Computed values

Crystal & Symmetry & Theory & Volume [Å^3/atom] \\
\hline
Ge$_2$AlTaO$_6$ & Pmm2 & MACE-MPA-0 (machine-learned potential) & 12.3 \\